Computed values

HSE06-D3(BJ)//r2SCAN+rVV10 with a CCSD(T) cluster correction run on (101) face of α-cristobalite (SiO₂) bearing 4.9 single silanols (≡Si–OH) per square nanometre, reaction O-AlMe(OH)* + H2O → O-Al(OH)2* + CH4 (co-reactant's ligand exchange; following O-H* + AlMe3 → O-AlMe2* + CH4 and then O-AlMe2* + H2O → O-AlMe(OH)* + CH4; the grafted Al is bonded to one O and one OH of the surface), slab area 1.63 nm² per cell (remark: r2SCAN+rVV10 missed its lab check on barriers) finished: activation barrier (from the adsorbed state) = 1.54 eV, transition-state energy (relative to the separated reactants) = 0.51 eV, reverse barrier (from the adsorbed products) = 2.06 eV
RPBE//r2SCAN+rVV10 run on (10-10) face of AlN, otherwise bare, reaction Al(CH3)2* + H* → AlCH3* + CH4(g) (elimination from an adsorbed fragment; the group's CH3 leaves with the other site's H) at two bonded surface atoms (Al-H and N-Al(CH3)2), slab area 1.23 nm² per cell (remark: not checked against measurements; the surface rearranged as it relaxed) finished: reaction energy (to the separated products) = 0.57 eV, reaction energy (to the adsorbed products, before desorption) = 0.64 eV, desorption energy of the gaseous product = -0.07 eV
PBEsol on HSE06 geometries run on hafnium oxide (HfO₂) (space group #29), V_O–Mg_Hf center, charge +1, spin 1/2, on the O site with 3 Hf at a mean 2.10 Å, about C1 symmetry, nucleus: O with 1 Mg at 2.06 Å and 3 Hf at 2.10 to 2.21 Å, 2.86 Å from the atom with the most spin (remark: this charge is never the stable one; the electron may be partly the host's own) finished: isotropic ¹⁷O hyperfine coupling a = -2.34 MHz, axial ¹⁷O hyperfine coupling b (A∥ = a + 2b) = -5.21 MHz, net spin on the atom (in its Voronoi cell) = 0.032 electrons
DFT (LDA) run on bilayer of H-MoSeTe (Se-Mo-Te from the bottom) sliding from AbA BaB to AbA CbC stacking, stacking listed bottom to top, anions in uppercase (remark: not checked against measurements; the LDA lacks long-range dispersion) finished: interlayer binding energy (in AbA BaB stacking) = 15.26 meV/Å²
PBEsol on r2SCAN+rVV10 geometries run on (001) slab in vacuum with 6 cation layers cleaved from bulk θ-Al₂O₃ (space group C2/m), p(2×1), 1 peroxide-forming O adatoms on each face per 34 Å² cell, hkl on a = 11.8, b = 2.9, c = 5.6 Å (remark: not checked against measurements) finished: energy change from the bare film (per O added as a peroxide, taking up O2, negative if favorable) = -0.668 eV
harmonic transition-state theory on rev-vdW-DF2 run on CH₃CH₂I(ads) → C₂H₅(ads) + I(ads) on Ru(0001) with 1.3 nm⁻² of preadsorbed 2,4-dimethylpentadienyl, 1.59 nm² cell, dmpd: 2,4-dimethylpentadienyl (remark: this method missed its lab check on clean surfaces' barriers; further bonds break past the saddle) finished: log10 of the forward rate constant in s⁻¹ (200 °C) = 11.8, log10 of the forward rate constant in s⁻¹ (300 °C) = 12.0, log10 of the forward rate constant in s⁻¹ (400 °C) = 12.2, log10 of the backward rate constant in s⁻¹ (300 °C, per site at unit coverages) = -1.4
LAK on r2SCAN geometries run on Ga-Zn-O in the amorphous phase (Ga:Zn at. ratio 2:1), Zn atom (bonded to 4 O at 1.85 to 2.06 Å), no defects, quench #3 (remark: such values missed their lab check; a learned potential made the glass) finished: quadrupole coupling C_Q of ⁶⁷Zn = -31.7 MHz
HSE06 on r2SCAN geometries run on In-Ga-O in the amorphous phase (In:Ga at. ratio 2:1), O atom (bonded to 2 In and 2 Ga; 3.79 Å from the defect) at an O vacancy (charge +2; the missing O was bonded to 1 In and 2 Ga; nearest metals Ga at 2.1 Å, In at 2.2 Å, Ga at 2.6 Å, Ga at 2.8 Å and In at 3.6 Å) (remark: such values missed their lab check; a learned potential made the glass; includes a lasting rearrangement of the glass) finished: quadrupole coupling C_Q of ¹⁷O = 1.80 MHz
r2SCAN+rVV10 run on (010) 180° DW in polar Pca21-phase Hf₀.₈₀₆Ce₀.₁₉₄O₂, tetragonal pattern carried through the wall, polar layers unshifted, one random solid-solution snapshot, N = 216 sites (remark: not checked against measurements; a layer may have turned towards the monoclinic phase; the walls aren't all flat) finished: wall energy = 186 mJ/m²
r2SCAN on r2SCAN+rVV10 geometries run on bare (110)-oriented tungsten surface, surface W atom (bonded to 10 W, and to Nb and Cl of the adsorbate; level with the adsorbate-free surface's top heavy atom; one of 4 alike) beside reacted NbCl5 (split into Cl2Nb (on W) and 3 × Cl (on W)), surface coverage 0.88 nm⁻² (remark: other products may be lower) finished: Bader charge of W (ground state) = 0.03 e, Bader charge of W (with the core hole, counting its charge) = -0.56 e, range of the initial-state W 4f7/2 shifts over the like atoms (highest less lowest) = 0.33 eV
DFT-PBEsol run on Bi_3 cluster on the clean RuO₂(110) surface, most stable structure that is 3D or stands on the surface (remark: the slab's magnetism may be an artefact) finished: shortest Bi-Bi distance within the cluster = 2.88 Å, shortest distance to a surface O atom = 2.25 Å, net Bader charge on the cluster = 1.06 e, net Hirshfeld spin moment on the cluster = 0.0 μB, adhesion energy against the free cluster frozen in this shape (positive if bound) = 2.91 eV
G0W0@ωB97X-D3(BJ)//ωB97X-D3(BJ) run on gaseous Co(SiH3)(CO)4, name: tetracarbonyl(silyl)cobalt (remark: not checked against measurements) finished: binding energy of occupied level 13 (counted from the highest, with levels of like energy grouped) = 20.0 eV, binding energy of occupied level 14 (counted from the highest, with levels of like energy grouped) = 35.2 eV